Calculated properties

optB88-vdW//rev-vdW-DF2 run on CCHCHCHCHC adsorbed on Mo(110) (remark: the same calculation in rev-vdW-DF2 missed its lab check) finished: formation energy w.r.t. CH₄(g) + H₂(g) = 4.66 eV
r²SCAN + Kubo-Greenwood on PBEsol geometries run on Rh (Fm-3m), randomly placed interstitial H atoms, 5.8 per 100 lattice sites, atoms at rest, averaged over directions (remark: not checked against measurements; the extrapolation to zero broadening is over 20% unsure; may be somewhat high, as the method gives the perfect crystal a resistivity too) finished: ρ_res = 1.3 uOhm cm, ρ_res/c (c = defect concentration) = 0.23 μΩ cm per % of sites
HSE06-D3(BJ) on r²SCAN+rVV10 geometries run on a bilayer of WSSe (S-W-Se from the bottom) on MoSSe (Se-Mo-S from the bottom) in AbA CaC stacking, sites lettered from the bottom, anions in capitals, strained to a common lattice (remark: not checked against measurements) finished: potential step ΔV (upper minus lower vacuum) = 49.6 mV
PBE0-D3(BJ)//ωB97X-D3(BJ) run on the gas-phase dissociative ionization e⁻ + NH2Cl → NH2⁺ + Cl + 2 e⁻ (remark: not checked against measurements) finished: thermodynamic threshold energy at 0 K = 13.66 eV
ωB97M-V//r²SCAN+rVV10 run on dicobalt hexacarbonyl tert-butylacetylene adsorbed on Si(110), with one H on each top Si atom, adsorbed as the whole molecule, 0.60 per square nanometre (remark: not checked against measurements) finished: E_ad (negative values indicate attraction to the surface) = -0.81 eV
r²SCAN+rVV10 run on single Pt atom on suspended graphene with a hexavacancy (one C6 ring missing) whose 6 rim atoms are each saturated with one F, adsorbed state, relaxed (remark: this method missed its lab check) finished: perpendicular distance from the mid-plane of the sheet = 1.94 Å
HSE06 ΔSCF on r²SCAN+rVV10 geometries run on hydroxylated hexagonal La₂O₃(0001) with a surface OH concentration of 10.0 × 10¹⁴ cm⁻², C atom (in CH3O3S; bonded to 3 H and S) of the adsorbed product of the step OH* + MeSO3H → O3SMe* + H2O, coverage 0.83 × 10¹⁴ cm⁻² (remark: its lab check passed, but had no case like this; one of several forms of this termination; the surface is metastable, as it has a lower form; the product may have lower forms; a little less sure, as it converged slowly) finished: C 1s BE (vs. E_vac of the adsorbate-free surface, one-point calibration to experiment) = 290.32 eV
rev-vdW-DF2 run on CoSi(100) slab with one Sn atom substituted at the Co site 0.1 Å below its Co/Si-terminated surface, tin relaxes away from the ideal site (remark: this method missed its lab check on pure metals; metastable, as the impurity lies lower away from the site) finished: seg. energy (ref. like site at depth 4.3 Å, negative favors this site) = -4.52 eV